DFT results

We ran PBE on PbHfO2 (R3m) and found that its density of states N(E) averaged over approximately E$_{F}$ ± 0.2 eV is 0.352 states/eV per atom and its average band velocity magnitude at E$_{F}$ is 5.908 10⁵ m/s.